DFT results

Q: What does PBEsol give for GeSiO4 (space group P2)?
A: The mean Ge-site bond distance (CN = 4) is 1.742 Å.